crystal	space group	system	functional	remark	result
rhombohedral V₇Co₆ (101̄1) surface	R3̄m	film 8.0 angstroms in thickness	vdW-DF2	-	D(E) averaged from about 0.2 eV below to about 0.2 eV above EF 1.532 states/eV per atom
Ta3Mo4	R-3m	(0001) surface, 19.5 Å film	DFT-HSE06	doubtful: it includes the strain energy of another functional's geometry	E_surf 3.87 J/m²
orthorhombic ZrMnGe (010) surface	Pnma	film 3.7 angstroms in thickness	DFT-PBEsol	-	work function φ 4.08 eV
orthorhombic MoRu₂Ni (100) surface	Imm2	film 4.1 angstroms in thickness	DFT-HSE06	-	work function φ 4.21 eV